Q: What does r2SCAN+rVV10 give for PtS<sub>2</sub>SeSn (C2/m) (-0.75% (010) biaxial strain)?
A: The a-axis length is 14.97 Å, the cell length b is 3.647 Å, the lattice parameter c is 9.519 Å, the crystal density is 6.256 g/cm3, the mean nearest-neighbour distance is 2.388 Å and the minimum first-shell distance around S is 2.345 Å.

Task: estimate the DFT-LDA result for Cl<sub>4</sub>SSc<sub>4</sub>Se<sub>3</sub> (Fmm2) (+2% (001) biaxial strain).
Answer: elastic strain energy 7.885 meV per atom and average in-plane stress (tensile positive) 2.699 GPa